Calculated properties

formula, case, functional, remark, result
Si(111) covered by 1 ML H (one per top Si atom), "etch step (*Si)2Si(OH)2 + H2O(g) + NH3(g) → (*Si)Si(OH)3 + *SiH + NH3(g) (H2O breaking the Si-Si back bond, with NH3 as the proton's relay; once the site has reacted with 1 H2O), cell area 1.15 nm²", rev-vdW-DF2//r2SCAN+rVV10, not checked against measurements, "co-adsorption energy of both molecules before reaction (negative if bound) -0.97 eV; reaction energy (from the separated reactants to the separated products) -0.68 eV; reaction energy (from the separated reactants to the adsorbed products, before desorption) -1.25 eV; desorption energy of the gaseous product 0.57 eV"
non-crystalline SiO2 carrying 4.1 Si-CH3 moieties per nm², "etch step (*O)2Si(CH3)2 + HF(g) + HF(g) → (*O)2SiF(CH3) + CH4(g) + HF(g) (HF replacing CH3, with a second HF as the proton's relay), cleavage of the 1.85 Å bond of the Si initially coordinated by O at 1.64 and 1.65 Å and C at 1.84 and 1.85 Å, cell area 1.45 nm²", RPBE//r2SCAN+rVV10, not checked against measurements; one patch of a glass that a learned potential made; one site of one small amorphous model, "co-adsorption energy of both molecules before reaction (negative if bound) -0.42 eV; reaction energy (from the separated reactants to the separated products, at the best site found) -2.57 eV"
β-Si3N4(0001) with a mixed termination of 6.0 NH2 nm⁻² and 6.0 NH nm⁻², "etch step (*N)2(*NH)Si(OCH3) + HF(g) + H2O(g) → (*N)2(*NH)SiF + CH3OH(g) + H2O(g) (HF replacing OCH3, with H2O as the proton's relay), in-plane cell area of 1.50 nm²", HSE06-D3(BJ)//r2SCAN+rVV10 with a ωB97M-V cluster correction, not checked against measurements, "co-adsorption energy of both molecules before reaction (negative if bound) -1.19 eV; reaction energy (from the separated reactants to the separated products) -0.43 eV; reaction energy (from the separated reactants to the adsorbed products, before desorption) -1.30 eV; desorption energy of both gaseous products 0.86 eV"